Task: estimate the DFT (PBEsol) result for orthorhombic BaCaHgF6 (No. 44).
Answer: lowest ω_opt(Γ) (< 0 if imaginary) 65.72 1/cm, direction-averaged optical dielectric constant 2.787 and direction-averaged n(0) 1.669

Task: estimate the r2SCAN meta-GGA result for Li2MgZnH6 (R3).
Answer: volume 8.9 Å³ per atom

Task: estimate the PET-OMat-S (machine-learned potential) result for orthorhombic ordered HgS0.25Se0.25Te0.5 (No. 38).
Answer: lowest ω_opt(Γ) (< 0 if imaginary) 16.63 1/cm

Q: What does GW (G0W0@PBE) give for monoclinic AlInSiS (No. 9)?
A: The theoretical bandgap energy is 1.83 eV.

Q: What does MS0 give for orthorhombic TaRuNiCu (No. 47) (under biaxial strain of -0.8% in the (001) plane)?
A: The volume is 12.9 Å³ per atom.

Task: estimate the GW (G0W0@r2SCAN) result for rhombohedral AgIrS2 (No. 160).
Answer: theoretical minimum vertical band gap 0.922 eV

Q: What does DFT (PBEsol) give for Ag2Ga2S3Te (C2) (+3% biaxial strain in the (001) plane)?
A: The strain energy is 9.333 meV atom⁻¹ and the mean in-plane normal stress in the tension-positive convention is 2.180 GPa.

Q: What does DFT (PBEsol) give for monoclinic Sr2MgIn3 (No. 8)?
A: The electronic density of states near the Fermi level (within about 0.4 eV) is 0.447 states/eV per atom, the modulus of rigidity (Hill average) is 23.76 GPa, the VRH-averaged elastic modulus E is 58.68 GPa, the ν_VRH is 0.235, the speed of sound (longitudinal, polycrystalline) is 3.639 km s⁻¹ and the transverse acoustic velocity v_T in polycrystalline form is 2.142 km s⁻¹.